Calculated properties

| compound | symmetry | system | theory | remark | E_surf [J m⁻²] |
|---|---|---|---|---|---|
| B2 Na2 O10 Te1 Y2 | P21/c | (100) surface plane | r²SCAN | - | 0.86 |
| Pt2ZrAl | P63/mmc | (10-12) surface | GGA-PBEsol | - | 2.05 |
| Er1 Rb1 S2 | R-3m | (10-14) surface plane | r²SCAN | - | 0.41 |
| Ni3B | Pnma | (111) surface, no spin | r²SCAN | - | 2.58 |
| B4 Nb3 Os1 Ti1 W1 | Pm | (012) surface plane | r²SCAN | - | 3.05 |
| Cr1 O5 P1 | P4/n | (001) surface plane | r²SCAN | - | 0.07 |
| N1 Re3 | P63/mmc | (0001) surface plane | r²SCAN | - | 1.36 |
| Ge1 Sn3 Te4 | R3m | (11-20) surface plane | r2SCAN+rVV10 | - | 0.40 |
| P1 Si3 Ta1 W1 | Amm2 | (010) surface plane | r²SCAN | - | 2.08 |
| CaIr2Be2 | I4/mmm | (112) surface | r²SCAN | - | 1.24 |
| Co5Si | P4/mmm | (113) surface | r²SCAN | - | 1.99 |
| Ge2 Hf1 Ru4 Ti1 | R-3m | (01-15) surface plane | r²SCAN | - | 2.51 |
| IrPtB | Pnma | (100) surface | r2SCAN+rVV10 | - | 2.12 |
| Ti6O2N | P-31m | (10-11) surface | r²SCAN | - | 2.17 |
| Cu1 In1 Mg2 S4 | I-42m | (102) surface plane | r²SCAN | - | 0.64 |
| MgPd2As | Pnma | (011) surface | r²SCAN | perhaps lowered by a distortion | 0.91 |